Relaxed structures from a DFT study of interstitial Mn at the Lomer edge dislocation in Si (Fd-3m)

They can include metastable forms and reference structures, such as a clean host or a free molecule. Learned potentials proposed many of the starting structures, and made any amorphous part.

The defect in the dipole's cell (MnSi560, charge -1, net moment 2.1 μB), relaxed in r2SCAN:
561
Lattice="19.118 -19.3038 -1.9265 19.1181 19.3038 1.9234 0 0 15.3992" pbc="T T T"
Si 19.244 -17.201 0.027
Si 17.407 -15.83 0.007
Si 21.248 -15.835 0.009
Si 15.894 -11.68 -0.001
Si 19.63 -11.736 0
Si 23.473 -11.728 -0.001
Si 12.127 -11.559 -0.001
Si 25.449 -10.368 -0.001
Si 10.194 -10.294 -0.001
Si 14.049 -10.294 -0.001
Si 17.782 -10.318 -0.001
Si 21.552 -10.344 -0.002
Si 8.272 -6.471 0
Si 12.115 -6.47 -0.001
Si 15.826 -6.307 -0.001
Si 19.527 -6.195 -0.002
Si 23.382 -6.172 -0.002
Si 27.316 -6.054 -0.002
Si 31.205 -6.068 -0.001
Si 10.193 -5.236 -0.001
Si 6.488 -5.021 0
Si 13.898 -5.02 -0.001
Si 17.578 -4.812 -0.001
Si 21.387 -4.804 -0.002
Si 33.255 -4.803 -0.002
Si 25.267 -4.743 -0.002
Si 29.259 -4.592 -0.001
Mn 33.851 -1.809 -0.003
Si 9.014 -1.243 -0.001
Si 11.394 -1.242 0
Si 5.435 -0.761 0
Si 14.983 -0.761 -0.001
Si 1.589 -0.705 0
Si 18.847 -0.709 -0.001
Si 22.712 -0.672 -0.002
Si 31.755 -0.666 -0.001
Si 26.652 -0.549 -0.002
Si 36.134 -0.537 -0.002
Si 18.861 -18.573 1.928
Si 17.588 -14.477 1.929
Si 21.411 -14.476 1.934
Si 19.538 -13.099 1.928
Si 23.408 -13.124 1.928
Si 15.828 -12.992 1.925
Si 10.194 -9.012 1.924
Si 14.049 -9.009 1.924
Si 17.781 -8.982 1.924
Si 21.548 -8.955 1.924
Si 25.441 -8.937 1.925
Si 29.296 -8.936 1.929
Si 8.261 -7.747 1.924
Si 12.125 -7.746 1.924
Si 15.892 -7.62 1.924
Si 19.626 -7.561 1.924
Si 23.465 -7.57 1.924
Si 27.362 -7.491 1.927
Si 10.198 -3.99 1.925
Si 6.588 -3.719 1.925
Si 13.81 -3.718 1.925
Si 17.389 -3.456 1.923
Si 21.204 -3.435 1.923
Si 33.341 -3.373 1.897
Si 25.133 -3.346 1.924
Si 29.224 -3.155 1.941
Si 8.51 -2.475 1.924
Si 11.887 -2.476 1.926
Si 4.994 -2.093 1.924
Si 15.407 -2.095 1.924
Si 19.198 -2.051 1.924
Si 23.044 -2.023 1.924
Si 27.02 -1.901 1.926
Si 35.641 -1.919 1.863
Si 7.95 1.9 1.926
Si 12.452 1.899 1.924
Si 3.954 2.03 1.928
Si 16.445 2.029 1.924
Si 20.298 2.059 1.923
Si 24.095 2.101 1.923
Si 34.556 2.09 1.919
Si 27.623 2.476 1.92
Si 31.017 2.471 1.933
Si 10.202 3.114 1.925
Si 6.056 3.348 1.926
Si 14.345 3.347 1.925
Si 18.287 3.441 1.924
Si 22.11 3.463 1.924
Si 25.698 3.72 1.922
Si 32.946 3.708 1.917
Si 29.32 3.984 1.921
Si 8.256 7.483 1.925
Si 12.126 7.485 1.925
Si 16.03 7.576 1.924
Si 19.871 7.569 1.924
Si 23.608 7.625 1.923
Si 27.379 7.745 1.922
Si 10.19 8.925 1.925
Si 14.05 8.937 1.925
Si 17.948 8.963 1.924
Si 21.718 8.988 1.923
Si 25.454 9.009 1.923
Si 23.675 12.999 1.923
Si 16.089 13.145 1.924
Si 19.963 13.118 1.924
Si 18.094 14.506 1.923
Si 21.922 14.494 1.924
Si 31.415 -1.958 1.956
Si 17.388 -15.842 3.847
Si 15.893 -11.679 3.85
Si 12.127 -11.561 3.847
Si 10.194 -10.295 3.848
Si 14.048 -10.293 3.849
Si 17.782 -10.317 3.85
Si 8.274 -6.472 3.85
Si 12.116 -6.47 3.849
Si 15.827 -6.307 3.849
Si 19.529 -6.194 3.848
Si 23.388 -6.169 3.849
Si 31.261 -6.03 3.844
Si 10.195 -5.237 3.849
Si 6.491 -5.021 3.849
Si 13.899 -5.02 3.85
Si 17.579 -4.812 3.848
Si 21.391 -4.803 3.848
Si 25.277 -4.742 3.85
Si 9.008 -1.242 3.849
Si 11.39 -1.24 3.85
Si 14.983 -0.762 3.849
Si 1.542 -0.701 3.849
Si 18.846 -0.709 3.849
Si 22.71 -0.671 3.849
Si 31.937 -0.562 3.835
Si 35.912 -0.635 3.834
Si 26.647 -0.547 3.85
Si 7.551 0.548 3.85
Si 12.848 0.55 3.849
Si 3.608 0.674 3.85
Si 16.786 0.678 3.849
Si 20.651 0.717 3.849
Si 24.514 0.768 3.85
Si 34.082 0.764 3.836
Si 28.111 1.24 3.846
Si 14.216 4.745 3.85
Si 18.105 4.811 3.849
Si 21.919 4.819 3.849
Si 25.604 5.022 3.847
Si 33.023 5.016 3.842
Si 29.313 5.234 3.845
Si 16.106 6.174 3.85
Si 19.968 6.201 3.849
Si 23.675 6.31 3.848
Si 27.391 6.468 3.846
Si 31.237 6.465 3.844
Si 21.718 10.326 3.848
Si 25.454 10.295 3.848
Si 14.045 10.373 3.849
Si 17.947 10.355 3.848
Si 16.025 11.74 3.847
Si 19.872 11.749 3.848
Si 23.61 11.684 3.847
Si 18.29 15.886 3.835
Si 22.122 15.852 3.848
Si 20.313 17.26 3.847
Si 19.206 -17.237 3.852
Si 21.223 -15.857 3.85
Si 19.63 -11.734 3.852
Si 23.473 -11.726 3.852
Si 25.45 -10.367 3.852
Si 21.553 -10.343 3.85
Si 27.328 -6.053 3.857
Si 33.336 -4.73 3.854
Si 29.279 -4.596 3.862
Si 5.415 -0.761 3.85
Si 30.494 1.237 3.851
Si 10.198 4.576 3.85
Si 6.177 4.745 3.852
Si 8.237 6.039 3.851
Si 12.157 6.041 3.85
Si 12.108 11.81 3.857
Si 18.852 -18.583 5.774
Si 17.577 -14.486 5.773
Si 21.4 -14.488 5.773
Si 19.53 -13.106 5.773
Si 23.4 -13.132 5.773
Si 15.824 -12.993 5.774
Si 10.195 -9.015 5.774
Si 14.049 -9.008 5.774
Si 17.782 -8.981 5.774
Si 21.551 -8.951 5.773
Si 25.444 -8.935 5.776
Si 29.308 -8.923 5.773
Si 8.262 -7.749 5.774
Si 12.125 -7.746 5.774
Si 15.892 -7.62 5.774
Si 19.627 -7.56 5.773
Si 23.469 -7.568 5.774
Si 27.367 -7.49 5.779
Si 10.197 -3.99 5.774
Si 6.585 -3.719 5.774
Si 13.809 -3.717 5.774
Si 17.392 -3.456 5.773
Si 21.212 -3.434 5.773
Si 25.153 -3.342 5.773
Si 33.462 -3.324 5.773
Si 29.296 -3.113 5.773
Si 8.508 -2.475 5.774
Si 11.886 -2.475 5.775
Si 4.988 -2.095 5.775
Si 15.408 -2.095 5.774
Si 19.202 -2.051 5.774
Si 23.054 -2.022 5.773
Si 35.572 -2.004 5.76
Si 27.047 -1.895 5.774
Si 31.555 -1.894 5.772
Si 7.944 1.898 5.775
Si 12.45 1.899 5.774
Si 3.942 2.026 5.776
Si 16.444 2.029 5.774
Si 20.296 2.059 5.774
Si 24.09 2.102 5.774
Si 34.516 2.096 5.766
Si 27.616 2.476 5.771
Si 30.999 2.475 5.773
Si 10.199 3.113 5.775
Si 6.049 3.345 5.775
Si 14.344 3.347 5.775
Si 18.286 3.441 5.774
Si 22.107 3.464 5.774
Si 25.693 3.72 5.773
Si 32.922 3.721 5.771
Si 29.308 3.989 5.771
Si 8.255 7.482 5.778
Si 12.127 7.486 5.775
Si 16.03 7.576 5.774
Si 19.871 7.57 5.773
Si 23.608 7.625 5.773
Si 27.379 7.744 5.772
Si 10.189 8.923 5.779
Si 14.052 8.939 5.775
Si 17.948 8.964 5.774
Si 21.718 8.989 5.773
Si 25.454 9.009 5.772
Si 23.679 12.997 5.773
Si 16.109 13.147 5.768
Si 19.969 13.122 5.769
Si 18.105 14.515 5.765
Si 21.928 14.494 5.772
Si 19.207 -17.236 7.695
Si 21.223 -15.857 7.696
Si 17.388 -15.842 7.699
Si 15.893 -11.679 7.698
Si 19.63 -11.735 7.695
Si 23.473 -11.728 7.694
Si 12.127 -11.562 7.701
Si 25.449 -10.37 7.696
Si 10.194 -10.295 7.701
Si 14.048 -10.293 7.699
Si 17.782 -10.317 7.698
Si 21.553 -10.343 7.695
Si 8.274 -6.472 7.699
Si 12.116 -6.47 7.699
Si 15.828 -6.306 7.699
Si 19.531 -6.193 7.698
Si 23.393 -6.167 7.698
Si 27.342 -6.039 7.698
Si 31.268 -6.029 7.698
Si 10.195 -5.237 7.699
Si 6.491 -5.021 7.699
Si 13.899 -5.02 7.699
Si 17.581 -4.812 7.698
Si 21.394 -4.803 7.698
Si 25.283 -4.739 7.698
Si 33.332 -4.731 7.698
Si 29.302 -4.573 7.698
Si 9.007 -1.242 7.699
Si 11.389 -1.24 7.699
Si 5.412 -0.762 7.7
Si 14.983 -0.762 7.698
Si 1.54 -0.704 7.7
Si 18.847 -0.709 7.698
Si 22.712 -0.671 7.698
Si 35.905 -0.658 7.697
Si 26.652 -0.546 7.698
Si 31.955 -0.544 7.698
Si 7.549 0.547 7.699
Si 12.847 0.55 7.699
Si 3.605 0.672 7.7
Si 16.786 0.678 7.698
Si 20.652 0.717 7.698
Si 24.516 0.768 7.698
Si 34.093 0.768 7.697
Si 28.113 1.242 7.697
Si 30.497 1.244 7.698
Si 10.197 4.575 7.699
Si 6.173 4.743 7.7
Si 14.216 4.745 7.699
Si 18.104 4.811 7.699
Si 21.918 4.82 7.699
Si 25.602 5.023 7.698
Si 33.015 5.021 7.698
Si 29.309 5.235 7.698
Si 8.234 6.036 7.701
Si 12.157 6.041 7.7
Si 16.106 6.175 7.7
Si 19.967 6.203 7.699
Si 23.673 6.312 7.698
Si 27.388 6.47 7.698
Si 31.231 6.47 7.697
Si 21.718 10.327 7.697
Si 25.455 10.294 7.698
Si 14.052 10.376 7.699
Si 17.949 10.358 7.697
Si 16.029 11.745 7.698
Si 23.611 11.683 7.698
Si 12.127 11.828 7.699
Si 19.873 11.752 7.696
Si 22.117 15.849 7.698
Si 18.288 15.877 7.695
Si 20.308 17.258 7.697
Si 18.861 -18.573 9.619
Si 17.589 -14.477 9.616
Si 21.411 -14.477 9.613
Si 19.538 -13.099 9.618
Si 23.407 -13.126 9.618
Si 15.828 -12.992 9.623
Si 10.194 -9.012 9.624
Si 14.049 -9.009 9.624
Si 17.782 -8.982 9.623
Si 21.55 -8.955 9.621
Si 25.443 -8.938 9.619
Si 29.307 -8.924 9.623
Si 8.261 -7.747 9.624
Si 12.125 -7.746 9.624
Si 15.893 -7.621 9.623
Si 19.627 -7.561 9.622
Si 23.467 -7.57 9.621
Si 27.366 -7.491 9.616
Si 10.197 -3.99 9.624
Si 6.585 -3.719 9.624
Si 13.809 -3.717 9.624
Si 17.392 -3.456 9.623
Si 21.212 -3.434 9.623
Si 25.153 -3.342 9.622
Si 33.463 -3.324 9.622
Si 29.297 -3.113 9.623
Si 8.508 -2.475 9.624
Si 11.886 -2.475 9.624
Si 4.988 -2.095 9.625
Si 15.408 -2.095 9.623
Si 19.202 -2.052 9.623
Si 23.054 -2.022 9.623
Si 35.572 -2.003 9.635
Si 27.047 -1.896 9.622
Si 31.556 -1.894 9.624
Si 7.944 1.898 9.624
Si 12.45 1.898 9.624
Si 3.941 2.026 9.624
Si 16.444 2.029 9.623
Si 20.296 2.059 9.623
Si 24.09 2.102 9.623
Si 34.516 2.095 9.628
Si 27.617 2.476 9.624
Si 30.999 2.475 9.623
Si 10.199 3.112 9.624
Si 6.048 3.344 9.623
Si 14.344 3.347 9.624
Si 18.286 3.441 9.624
Si 22.107 3.464 9.623
Si 25.693 3.72 9.623
Si 32.922 3.72 9.624
Si 29.308 3.988 9.624
Si 8.259 7.486 9.623
Si 12.129 7.488 9.624
Si 16.032 7.578 9.624
Si 19.871 7.571 9.624
Si 23.607 7.626 9.623
Si 27.379 7.745 9.624
Si 10.195 8.93 9.624
Si 14.054 8.941 9.624
Si 17.948 8.967 9.624
Si 21.717 8.991 9.623
Si 25.454 9.009 9.623
Si 23.679 12.997 9.623
Si 16.106 13.147 9.624
Si 19.971 13.118 9.624
Si 18.108 14.508 9.623
Si 21.927 14.492 9.623
Si 19.243 -17.203 11.522
Si 17.408 -15.829 11.538
Si 21.247 -15.836 11.538
Si 15.894 -11.681 11.549
Si 19.63 -11.737 11.546
Si 23.472 -11.729 11.545
Si 12.127 -11.559 11.549
Si 25.449 -10.369 11.545
Si 10.193 -10.294 11.549
Si 14.049 -10.294 11.549
Si 17.782 -10.318 11.548
Si 21.552 -10.344 11.546
Si 8.274 -6.471 11.549
Si 12.116 -6.47 11.549
Si 15.827 -6.307 11.548
Si 19.529 -6.194 11.547
Si 23.388 -6.17 11.546
Si 27.328 -6.053 11.538
Si 10.195 -5.237 11.549
Si 6.491 -5.021 11.549
Si 13.899 -5.02 11.548
Si 17.58 -4.812 11.548
Si 21.391 -4.804 11.547
Si 25.276 -4.742 11.545
Si 33.336 -4.73 11.542
Si 29.279 -4.595 11.534
Si 9.008 -1.242 11.548
Si 11.39 -1.24 11.549
Si 5.415 -0.761 11.549
Si 14.983 -0.762 11.548
Si 1.542 -0.701 11.55
Si 18.846 -0.709 11.548
Si 22.71 -0.671 11.547
Si 26.647 -0.547 11.546
Si 7.551 0.548 11.549
Si 12.848 0.55 11.549
Si 3.608 0.674 11.55
Si 16.786 0.678 11.548
Si 20.651 0.717 11.548
Si 24.515 0.768 11.547
Si 28.112 1.239 11.549
Si 30.495 1.237 11.545
Si 10.198 4.576 11.548
Si 6.177 4.744 11.546
Si 14.217 4.745 11.549
Si 18.105 4.811 11.548
Si 21.919 4.82 11.548
Si 25.604 5.023 11.548
Si 8.237 6.037 11.546
Si 12.158 6.041 11.548
Si 16.107 6.175 11.549
Si 19.968 6.203 11.548
Si 23.674 6.311 11.548
Si 27.391 6.468 11.549
Si 21.717 10.328 11.549
Si 25.455 10.295 11.548
Si 14.051 10.376 11.55
Si 23.611 11.684 11.548
Si 12.127 11.827 11.55
Si 22.117 15.849 11.549
Si 20.308 17.257 11.55
Si 31.261 -6.03 11.552
Si 31.937 -0.563 11.562
Si 35.914 -0.635 11.561
Si 34.082 0.763 11.557
Si 33.023 5.016 11.553
Si 29.314 5.234 11.55
Si 31.237 6.465 11.55
Si 17.948 10.358 11.551
Si 16.029 11.745 11.551
Si 19.873 11.753 11.551
Si 18.288 15.877 11.552
Si 31.415 -1.96 13.441
Si 18.988 -18.496 13.475
Si 17.587 -14.483 13.473
Si 21.408 -14.48 13.473
Si 19.535 -13.102 13.473
Si 23.406 -13.127 13.472
Si 15.828 -12.995 13.473
Si 10.194 -9.012 13.474
Si 14.049 -9.009 13.473
Si 17.782 -8.982 13.473
Si 21.549 -8.955 13.472
Si 25.441 -8.938 13.471
Si 29.297 -8.935 13.467
Si 8.261 -7.747 13.474
Si 12.125 -7.746 13.473
Si 15.893 -7.62 13.473
Si 19.626 -7.561 13.472
Si 23.465 -7.57 13.471
Si 27.363 -7.491 13.468
Si 10.198 -3.99 13.474
Si 6.588 -3.719 13.474
Si 13.81 -3.718 13.473
Si 17.389 -3.457 13.473
Si 21.204 -3.435 13.472
Si 33.34 -3.375 13.498
Si 25.132 -3.347 13.471
Si 29.223 -3.155 13.456
Si 8.51 -2.475 13.474
Si 11.887 -2.476 13.473
Si 4.994 -2.093 13.476
Si 15.407 -2.095 13.473
Si 19.198 -2.052 13.473
Si 23.044 -2.023 13.472
Si 27.019 -1.902 13.47
Si 35.64 -1.917 13.532
Si 7.95 1.899 13.472
Si 12.452 1.899 13.473
Si 3.954 2.03 13.472
Si 16.445 2.029 13.473
Si 20.298 2.059 13.473
Si 24.095 2.101 13.473
Si 34.558 2.09 13.474
Si 27.623 2.477 13.474
Si 31.018 2.471 13.462
Si 10.202 3.114 13.473
Si 6.056 3.348 13.472
Si 14.346 3.347 13.474
Si 18.288 3.441 13.473
Si 22.11 3.463 13.473
Si 25.698 3.72 13.473
Si 32.947 3.707 13.478
Si 29.321 3.984 13.474
Si 8.255 7.482 13.471
Si 12.127 7.486 13.473
Si 16.03 7.576 13.474
Si 19.871 7.57 13.474
Si 23.607 7.625 13.473
Si 27.379 7.746 13.474
Si 10.189 8.923 13.47
Si 14.052 8.939 13.474
Si 17.948 8.964 13.474
Si 21.718 8.989 13.473
Si 25.454 9.01 13.473
Si 23.679 12.998 13.473
Si 16.109 13.146 13.481
Si 19.969 13.122 13.478
Si 18.104 14.515 13.483
Si 21.927 14.494 13.475
Si 7.563 0.549 15.399
Si 12.849 0.55 15.398
Si 3.636 0.678 15.399
Si 16.787 0.679 15.398
Si 20.653 0.717 15.398
Si 24.518 0.767 15.398
Si 34.203 0.762 15.395
Si 28.12 1.238 15.397
Si 30.512 1.263 15.397
Si 10.198 4.575 15.398
Si 6.176 4.744 15.398
Si 14.216 4.745 15.399
Si 18.105 4.811 15.398
Si 21.919 4.819 15.398
Si 25.604 5.023 15.397
Si 33.02 5.018 15.397
Si 29.315 5.234 15.397
Si 8.236 6.038 15.398
Si 12.157 6.041 15.398
Si 16.106 6.174 15.399
Si 19.968 6.201 15.398
Si 23.674 6.311 15.397
Si 27.391 6.468 15.397
Si 31.236 6.468 15.397
Si 21.718 10.326 15.398
Si 25.454 10.295 15.398
Si 14.045 10.373 15.399
Si 17.947 10.355 15.4
Si 16.025 11.74 15.401
Si 19.872 11.749 15.399
Si 23.61 11.684 15.398
Si 12.109 11.811 15.393
Si 18.289 15.887 15.412
Si 22.121 15.853 15.399
Si 20.313 17.261 15.399
